Crystal; Method; Remark; Hole barrier [eV]
ML BiOCl in contact with Ta(110); r²SCAN+rVV10 with HSE06 band edges; this method failed a lab check: a barrier's change between two contacts, against spectra; 3.97
a-Y0.6Ge0.4O1.7/4H-SiC insulator-semiconductor interface; r²SCAN with hybrid band edges; a learned potential made the glass; 2.20